First-principles data

GGA-PBEsol predicts that ZnTiCo6C2 (P4/mmm) has a G_Hill of 118.6 GPa, a VRH Young's modulus of 308.3 GPa, a second-order elastic constant C11 of 486.9 GPa, a second-order elastic constant C12 of 144.8 GPa, a second-order elastic constant C13 of 145.5 GPa and a second-order elastic constant C33 of 467.8 GPa. PET-OMat-S (machine-learned potential) gives monoclinic W2TeO9 (Cm, no. 8) a maximum zone-centre phonon frequency ω_max of the modelled cell of 992.4 cm⁻¹ and an energy relative to the ordered Cmmm structure of -6.271 meV/atom. GGA-PBEsol predicts that In4P3As (Amm2) (-2% uniaxial strain along [001]) has an E(ε) − E(0) of 1.742 meV/atom and a uniaxial tensile stress (negative in compression) of -1.037 GPa. DFT-LDA gives Mg3FeTe4 (P-4m2) a volume of 30.2 Å3/atom. GGA-PBEsol predicts that rhombohedral GaScO3 (R3m, no. 160) has a harmonic mean of the directional hole effective masses of 0.647 m_e. Measurements on unstrained LaFeO3 (orthorhombic perovskite, Pnma) find a saturation moment per atom of 0.0088 μB (single crystal, in a saturating field, weak ferromagnetic moment of canted antiferromagnet, bulk). GGA-PBEsol gives orthorhombic LaFeO3 (lanthanum ferrite) (Pnma, no. 62) ((010) plane strained biaxially by +1.5%) a magnetic moment per atom of 0.59 μ_B/atom. GGA-PBEsol gives orthorhombic AlB2N2P (Imm2, no. 44) a DOS within ~0.2 eV of E_F of 0.096 states/eV per atom. HSE03 predicts that a sheet of InTe (+1% biaxial strain in its plane) has a calculated band gap of 1.64 eV. GGA-PBEsol predicts that trigonal TiMoAlC (P-3m1, no. 164) ((0001) plane strained biaxially by +1%) (remark: without LO-TO splitting) has a highest Γ-point phonon frequency of 650 cm⁻¹. revPBE+D3(BJ) gives tetragonal RbKO (P4/nmm, no. 129) a ΔH_f of -0.97 eV atom⁻¹. GGA-PBE gives triclinic YInGeSiO7 (P1, no. 1) ((001) plane strained biaxially by +2%) a longest Ge bond length in the first coordination shell of 1.776 Å and a strain along the (001) plane normal of -1.821 %. r2SCAN+rVV10 gives trigonal InBNAs (P3m1, no. 156) a density ρ of 5.525 g/cc, a mean nearest-neighbour (NN) spacing of 2.127 Å, a cell length a of 2.697 Å and an avg. NN distance at the In site (9 neighbors) of 2.909 Å.